According to r²SCAN, monoclinic CrTi5N6 (No. 12) has a Bader partial charge averaged over Cr sites of 1.55 e, a Bader partial charge averaged over Ti sites of 1.84 e and a Bader partial charge averaged over N sites of -1.80 e.

According to r²SCAN, orthorhombic Nb2Ru5Ir (No. 55) has a Bader partial charge averaged over Nb sites of 1.41 e, a Bader partial charge averaged over Ru sites of -0.38 e and a Bader partial charge averaged over Ir sites of -0.90 e.

According to r²SCAN, tetragonal LaCoZn2Ga (No. 123) has a Bader partial charge averaged over La sites of 1.41 e, a Bader partial charge averaged over Co sites of -0.61 e, a Bader partial charge averaged over Zn sites of -0.24 e and a Bader partial charge averaged over Ga sites of -0.32 e.

According to r²SCAN+rVV10, trigonal KTlTaBr6 (No. 163) has a Bader partial charge averaged over K sites of 0.86 e, a Bader partial charge averaged over Tl sites of 0.72 e, a Bader partial charge averaged over Ta sites of 2.07 e and a Bader partial charge averaged over Br sites of -0.61 e.